Computed values

## gas-phase oxidative addition Ir(EtCp)(CO) + H2O → IrH(EtCp)(OH)(CO)
ωB97X-D3(BJ) results
atomic charge of Ir in the first reactant from Hirshfeld population analysis: 0.02 e
O–H interatomic distance for the bond undergoing reaction in the second reactant: 0.96 Å
Mayer bond index for the O-H bond that reacts in the second reactant: 1.00
Hirshfeld charge on O in the second reactant: -0.33 e